We ran transition-state theory on HSE06-D3(BJ)//r²SCAN+rVV10 on the etch step (*O)3SiF + HF(g) → (*O)2SiF2 + *OH (HF breaking the Si-O back bond, with a neighbouring group of the surface as the proton's relay) on amorphous SiO2 with 1.4 free OH per nm² (at the Si that starts bonded to F at 1.58, O at 1.63, O at 1.63 and O at 1.65 Å, whose 1.63 Å bond breaks, 1.45 nm² cell) (remark: r2SCAN+rVV10 missed its lab check on barriers; one patch of a glass that a learned potential made; one site of one small amorphous model; other bonds change too; the surface is metastable, as it has a lower form) and found that its log10 of the rate of crossing the barrier in s⁻¹ (from the gas at 1 Torr, per free site, 25 °C) is -17.0, its log10 of the rate of crossing the barrier in s⁻¹ (from the gas at 1 Torr, per free site, 250 °C) is -8.3, its log10 of the rate of crossing the barrier in s⁻¹ (from the gas at 1 Torr, per free site, 600 °C) is -3.7, its log10 of the rate constant of crossing the barrier in s⁻¹ (from the adsorbed state, 25 °C) is -13.9, its log10 of the rate constant of crossing the barrier in s⁻¹ (from the adsorbed state, 250 °C) is -2.6 and its log10 of the rate constant of crossing the barrier in s⁻¹ (from the adsorbed state, 600 °C) is 3.4.
We ran transition-state theory on r²SCAN+rVV10 on the etch step (*Si)2(*SiBr)SiBr + H2O(g) → (*Si)2SiBr(OH) + *SiHBr (H2O breaking the Si-Si dimer bond) on Si(100)-(2×1), with one Br on each dimer atom (1.18 nm² cell) (remark: this method missed its lab check on barriers) and found that its log10 of the rate of crossing the barrier in s⁻¹ (from the gas at 1 Torr, per free site, 25 °C) is -22.8, its log10 of the rate of crossing the barrier in s⁻¹ (from the gas at 1 Torr, per free site, 250 °C) is -12.1, its log10 of the rate of crossing the barrier in s⁻¹ (from the gas at 1 Torr, per free site, 600 °C) is -6.3, its log10 of the rate constant of crossing the barrier in s⁻¹ (from the adsorbed state, 25 °C) is -17.9 and its log10 of the rate constant of crossing the barrier in s⁻¹ (from the adsorbed state, 250 °C) is -6.3.
When the reaction AsH3(g) → AsH2* + H* (dissociative adsorption; AsH2 goes to the Ge atom and H to the Si atom) at the two atoms of one dimer (bare Si and bare Ge) on clean Si0.5Ge0.5(001)-(2×1) surface, pseudomorphically strained to Si (−2.0% strain) (2.36 nm² slab cell) is calculated with transition-state theory on rev-vdW-DF2//r²SCAN+rVV10 (remark: r2SCAN+rVV10 missed its lab check on barriers; a higher saddle may lie on the way; one random arrangement of the alloy), the log10 of the rate of crossing the barrier in s⁻¹ (from the gas at 1 Torr, per free site, 400 °C) is 1.4, the log10 of the rate of crossing the barrier in s⁻¹ (from the gas at 1 Torr, per free site, 600 °C) is 1.8, the log10 of the rate of crossing the barrier in s⁻¹ (from the gas at 1 Torr, per free site, 800 °C) is 2.2 and the log10 of the rate of crossing the barrier in s⁻¹ (from the gas at 1 Torr, per free site, 1000 °C) is 2.4.
When the etch step (*N)2(*NH)SiH + HF(g) → (*N)2(*NH)SiF + H2(g) (HF replacing H) on (0001) surface of β-Si3N4 terminated by NH2 (6.0 nm⁻²) and NH (6.0 nm⁻²) (periodic slab with a lateral area of 1.50 nm²) is calculated with transition-state theory on RPBE//r²SCAN+rVV10 (remark: r2SCAN+rVV10 missed its lab check on barriers), the log10 of the rate of crossing the barrier in s⁻¹ (from the gas at 1 Torr, per free site, 25 °C) is -19.3, the log10 of the rate of crossing the barrier in s⁻¹ (from the gas at 1 Torr, per free site, 250 °C) is -9.8, the log10 of the rate of crossing the barrier in s⁻¹ (from the gas at 1 Torr, per free site, 600 °C) is -4.6, the log10 of the rate constant of crossing the barrier in s⁻¹ (from the adsorbed state, 25 °C) is -12.9 and the log10 of the rate constant of crossing the barrier in s⁻¹ (from the adsorbed state, 250 °C) is -1.8.
We ran transition-state theory on ωB97M-V//r²SCAN+rVV10 on the reaction GeH4(g) + Cl* → H* + GeH3Cl(g) (exchange with a surface group; the two bonds swap partners) at a surface Ge atom on Cl-covered Ge(001)-2×1 (2.56 nm² cell) (remark: not checked against measurements) and found that its log10 of the rate of crossing the barrier in s⁻¹ (from the gas at 1 Torr, per free site, 300 °C) is -7.2, its log10 of the rate of crossing the barrier in s⁻¹ (from the gas at 1 Torr, per free site, 400 °C) is -5.7 and its log10 of the rate of crossing the barrier in s⁻¹ (from the gas at 1 Torr, per free site, 500 °C) is -4.5.
We ran transition-state theory on rev-vdW-DF2//r²SCAN+rVV10 on the reaction PH3(g) → PH2* + H* (dissociative adsorption) at the two atoms of one dimer (bare Si and bare Si) on clean Si(001)-(2×1) surface with one C substituted just below the reaction site (2.36 nm² slab cell) (remark: r2SCAN+rVV10 missed its lab check on barriers) and found that its log10 of the rate of crossing the barrier in s⁻¹ (from the gas at 1 Torr, per free site, 400 °C) is 4.8, its log10 of the rate of crossing the barrier in s⁻¹ (from the gas at 1 Torr, per free site, 600 °C) is 4.3, its log10 of the rate of crossing the barrier in s⁻¹ (from the gas at 1 Torr, per free site, 800 °C) is 4.0 and its log10 of the rate of crossing the barrier in s⁻¹ (from the gas at 1 Torr, per free site, 1000 °C) is 3.8.
We ran transition-state theory on rev-vdW-DF2//r²SCAN+rVV10 on the reaction NH3(g) + CH3* → NH2* + CH4(g) (exchange with a surface group; the molecule's H atom bonds to the surface group's C atom, and the rest of the molecule stays on the surface) at a surface Ga atom on otherwise hydrogen-terminated GaN(0001) surface with one substitutional aluminum atom on the nearest same-sublattice top-layer site not bonded to the reaction site (75% H coverage of the top-layer atoms, H bonded to a neighbouring Ga, lateral cell area 1.05 nm²) (remark: not checked against measurements) and found that its log10 of the rate of crossing the barrier in s⁻¹ (from the gas at 1 Torr, per free site, 700 °C) is 3.5, its log10 of the rate of crossing the barrier in s⁻¹ (from the gas at 1 Torr, per free site, 900 °C) is 3.3, its log10 of the rate of crossing the barrier in s⁻¹ (from the gas at 1 Torr, per free site, 1100 °C) is 3.1, its log10 of the rate constant of crossing the barrier in s⁻¹ (from the adsorbed state, 700 °C) is 6.0, its log10 of the rate constant of crossing the barrier in s⁻¹ (from the adsorbed state, 900 °C) is 7.2 and its log10 of the rate constant of crossing the barrier in s⁻¹ (from the adsorbed state, 1100 °C) is 8.1.
We ran transition-state theory on HSE06-D3(BJ)//r²SCAN+rVV10 on the reaction GeH4(g) → GeH3* + H* (dissociative adsorption; GeH3 goes to the Ga rest atom and H to the Ga adatom) at an adatom and the nearest rest atom (bare Ga and bare Ga) on clean GaN(0001)-2×2 with Ga adatoms (1.05 nm² cell) (remark: r2SCAN+rVV10 missed its lab check on barriers) and found that its log10 of the rate of crossing the barrier in s⁻¹ (from the gas at 1 Torr, per free site, 700 °C) is 4.0, its log10 of the rate of crossing the barrier in s⁻¹ (from the gas at 1 Torr, per free site, 900 °C) is 4.0, its log10 of the rate of crossing the barrier in s⁻¹ (from the gas at 1 Torr, per free site, 1100 °C) is 4.1, its log10 of the rate constant of crossing the barrier in s⁻¹ (from the adsorbed state, 700 °C) is 10.0, its log10 of the rate constant of crossing the barrier in s⁻¹ (from the adsorbed state, 900 °C) is 10.5 and its log10 of the rate constant of crossing the barrier in s⁻¹ (from the adsorbed state, 1100 °C) is 10.8.
We ran transition-state theory on ωB97M-V//r²SCAN+rVV10 on the reaction AsH3(g) + CH3* → AsH2* + CH4(g) (exchange with a surface group; the molecule's H atom bonds to the surface group's C atom, and the rest of the molecule stays on the surface) at a surface Al atom on otherwise bare AlAs(110) (neighbouring As capped by H, 1.36 nm² simulation cell) (remark: not checked against measurements; the barrier may be largely the molecule's release from another site) and found that its log10 of the rate of crossing the barrier in s⁻¹ (from the gas at 1 Torr, per free site, 400 °C) is -6.4, its log10 of the rate of crossing the barrier in s⁻¹ (from the gas at 1 Torr, per free site, 550 °C) is -4.9, its log10 of the rate of crossing the barrier in s⁻¹ (from the gas at 1 Torr, per free site, 700 °C) is -3.8, its log10 of the rate constant of crossing the barrier in s⁻¹ (from the adsorbed state, 400 °C) is -2.5, its log10 of the rate constant of crossing the barrier in s⁻¹ (from the adsorbed state, 550 °C) is 0.1 and its log10 of the rate constant of crossing the barrier in s⁻¹ (from the adsorbed state, 700 °C) is 1.9.
When the etch step *Al + *OH + HCl(g) → *Al-Cl + H2O(g) (HCl turning OH into H2O) on AlN(10-10) with coadsorbed OH (one on each surface Al) and H (one on each surface N) (periodic slab with a lateral area of 0.93 nm²) is calculated with transition-state theory on RPBE//r²SCAN+rVV10 (remark: not checked against measurements; a higher saddle may lie on the way; the saddle covers only a later part of the step; the surface is metastable, as it has a lower form), the log10 of the rate of crossing the barrier in s⁻¹ (from the gas at 1 Torr, per free site, 25 °C) is -10.0, the log10 of the rate of crossing the barrier in s⁻¹ (from the gas at 1 Torr, per free site, 250 °C) is -4.9 and the log10 of the rate of crossing the barrier in s⁻¹ (from the gas at 1 Torr, per free site, 600 °C) is -2.2.
We ran transition-state theory on r²SCAN+rVV10 on the reaction (O)2AlCl* + H2O → (O)2Al(OH)* + HCl (co-reactant's ligand exchange; following O-H* + AlCl3 → O-AlCl2* + HCl and then O-H* + O-AlCl2* → (O)2AlCl* + HCl; the grafted Al is bonded to two O and one OH of the surface) on hydroxylated (0001) surface of α-Al2O3 with a bridging OH density of 15.3 nm⁻² (1.37 nm² slab cell) (remark: this method missed its lab check on barriers; the products lie above the transition state; the saddle may be that of another motion) and found that its log10 of the rate of crossing the barrier in s⁻¹ (from the gas at 1 Torr, per free site, 100 °C) is 4.0, its log10 of the rate of crossing the barrier in s⁻¹ (from the gas at 1 Torr, per free site, 200 °C) is 3.6, its log10 of the rate of crossing the barrier in s⁻¹ (from the gas at 1 Torr, per free site, 300 °C) is 3.3, its log10 of the rate of crossing the barrier in s⁻¹ (from the gas at 1 Torr, per free site, 400 °C) is 3.2, its log10 of the rate constant of crossing the barrier in s⁻¹ (from the adsorbed state, 100 °C) is 5.9 and its log10 of the rate constant of crossing the barrier in s⁻¹ (from the adsorbed state, 200 °C) is 7.2.
We ran transition-state theory on HSE06-D3(BJ)//r²SCAN+rVV10 on the reaction Al(CH3)3(g) → Al(CH3)2* + CH3* (dissociative adsorption) at the two atoms of one dimer (bare As and bare As) on GaAs (001) (clean, c(4x4) beta reconstruction) (dimer at the centre of its block, simulation cell of 1.28 nm²) (remark: r2SCAN+rVV10 missed its lab check on barriers) and found that its log10 of the rate of crossing the barrier in s⁻¹ (from the gas at 1 Torr, per free site, 400 °C) is -4.9, its log10 of the rate of crossing the barrier in s⁻¹ (from the gas at 1 Torr, per free site, 550 °C) is -3.9, its log10 of the rate of crossing the barrier in s⁻¹ (from the gas at 1 Torr, per free site, 700 °C) is -3.2, its log10 of the rate constant of crossing the barrier in s⁻¹ (from the adsorbed state, 400 °C) is 1.5, its log10 of the rate constant of crossing the barrier in s⁻¹ (from the adsorbed state, 550 °C) is 3.5 and its log10 of the rate constant of crossing the barrier in s⁻¹ (from the adsorbed state, 700 °C) is 4.8.
When the etch step HF(g) → F (on 3 Re) + H (on 3 Re) (HF breaking its H-F bond) on clean (0001) surface of rhenium (lateral cell area of 1.05 nm²) is calculated with transition-state theory on RPBE//r²SCAN+rVV10 (remark: not checked against measurements), the log10 of the rate of crossing the barrier in s⁻¹ (from the gas at 1 Torr, per free site, 25 °C) is -1.6, the log10 of the rate of crossing the barrier in s⁻¹ (from the gas at 1 Torr, per free site, 250 °C) is 0.4 and the log10 of the rate of crossing the barrier in s⁻¹ (from the gas at 1 Torr, per free site, 600 °C) is 1.6.
When the reaction AsH3(g) → AsH2* + H* (dissociative adsorption; AsH2 goes to the In atom and H to the P atom) at two top atoms that surface each other across a trough (bare In and bare P) on clean InP(110) (1.47 nm² cell) is calculated with transition-state theory on rev-vdW-DF2//r²SCAN+rVV10 (remark: r2SCAN+rVV10 missed its lab check on barriers), the log10 of the rate of crossing the barrier in s⁻¹ (from the gas at 1 Torr, per free site, 400 °C) is 4.6, the log10 of the rate of crossing the barrier in s⁻¹ (from the gas at 1 Torr, per free site, 550 °C) is 4.3, the log10 of the rate of crossing the barrier in s⁻¹ (from the gas at 1 Torr, per free site, 700 °C) is 4.1, the log10 of the rate constant of crossing the barrier in s⁻¹ (from the adsorbed state, 400 °C) is 10.7, the log10 of the rate constant of crossing the barrier in s⁻¹ (from the adsorbed state, 550 °C) is 11.0 and the log10 of the rate constant of crossing the barrier in s⁻¹ (from the adsorbed state, 700 °C) is 11.2.
When the reaction GeH4(g) → GeH3* + H* (dissociative adsorption; GeH3 goes to the Si atom and H to the As atom) at the two atoms of one dimer (bare Si and bare As) on clean Si(001)-(2×1) surface (2.36 nm² slab cell) is calculated with transition-state theory on rev-vdW-DF2//r²SCAN+rVV10 (remark: r2SCAN+rVV10 missed its lab check on barriers; a lower path may exist), the log10 of the rate of crossing the barrier in s⁻¹ (from the gas at 1 Torr, per free site, 400 °C) is -1.1, the log10 of the rate of crossing the barrier in s⁻¹ (from the gas at 1 Torr, per free site, 600 °C) is 0.0, the log10 of the rate of crossing the barrier in s⁻¹ (from the gas at 1 Torr, per free site, 800 °C) is 0.7 and the log10 of the rate of crossing the barrier in s⁻¹ (from the gas at 1 Torr, per free site, 1000 °C) is 1.3.
When the reaction Si2H6(g) → SiH3* + SiH3* (dissociative adsorption) at the two atoms of one dimer (bare Si and bare Si) on H-terminated Si(001)-(2×1) apart from the reaction site, with one subsurface Ga atom directly below the reaction site (2.36 nm² slab cell) is calculated with transition-state theory on rev-vdW-DF2//r²SCAN+rVV10 (remark: r2SCAN+rVV10 missed its lab check on barriers), the log10 of the rate of crossing the barrier in s⁻¹ (from the gas at 1 Torr, per free site, 400 °C) is 1.4, the log10 of the rate of crossing the barrier in s⁻¹ (from the gas at 1 Torr, per free site, 600 °C) is 1.6, the log10 of the rate of crossing the barrier in s⁻¹ (from the gas at 1 Torr, per free site, 800 °C) is 1.8, the log10 of the rate of crossing the barrier in s⁻¹ (from the gas at 1 Torr, per free site, 1000 °C) is 1.9, the log10 of the rate constant of crossing the barrier in s⁻¹ (from the adsorbed state, 400 °C) is 9.3 and the log10 of the rate constant of crossing the barrier in s⁻¹ (from the adsorbed state, 600 °C) is 10.0.